Calculations on orthorhombic LiCaAs [Pnma] with DFT-r2SCAN yield a rms displacement at 298 K (As, a) of 0.088 Å, a rms displacement at 298 K (As, b) of 0.083 Å and a rms displacement at 298 K (As, c) of 0.095 Å.
Calculations on tetragonal FeCo₃ [P4/mmm] with DFT-r2SCAN yield a rms displacement at 298 K (Fe, c) of 0.060 Å, a rms displacement at 298 K (Fe, perpendicular to c) of 0.058 Å, a rms displacement at 298 K (Co, c) of 0.062 Å and a rms displacement at 298 K (Co, perpendicular to c) of 0.063 Å.